When CsZnPS4 (P4/n) is calculated with r2SCAN+rVV10, the magnetic moment per atom is 0.00 Bohr magnetons per atom.

We ran r2SCAN+rVV10 on BiMnCrS4 (P2/m) (remark: the magnetic order is undecided) and found that its magnetic moment per atom is 1.14 Bohr magnetons per atom.

We ran r2SCAN+rVV10 on Ca2GaAlSi2 (Imm2) and found that its magnetic moment per atom is 0.00 Bohr magnetons per atom.

We ran DFT-PBEsol on Sc2ZrS4 (Cmmm) and found that its magnetic moment per atom is 0.00 Bohr magnetons per atom.

We ran DFT (r2SCAN) on BaVN2 (Cmce) and found that its magnetic moment per atom is 0.00 Bohr magnetons per atom.

We ran DFT (r2SCAN) on TlAsF6 (thallium(I) hexafluoroarsenate) (R-3) and found that its magnetic moment per atom is 0.00 Bohr magnetons per atom.

We ran r2SCAN+rVV10 on Ba(OH)F (Imm2) and found that its magnetic moment per atom is 0.00 Bohr magnetons per atom.

We ran r2SCAN+rVV10 on CaZr(BO3)2 (calcium zirconium borate) (R-3) and found that its magnetic moment per atom is 0.00 Bohr magnetons per atom.

When Zr2SnSb3 (P-4m2) is calculated with DFT (r2SCAN), the magnetic moment per atom is 0.00 Bohr magnetons per atom.

When LiTl2GaF6 (R-3m) is calculated with DFT (r2SCAN), the magnetic moment per atom is 0.00 Bohr magnetons per atom.

We ran r2SCAN+rVV10 on Cd9Te8Cl2 (C2) and found that its magnetic moment per atom is 0.00 Bohr magnetons per atom.

We ran r2SCAN+rVV10 on RbAg2TaSe4 (Ama2) and found that its magnetic moment per atom is 0.00 Bohr magnetons per atom.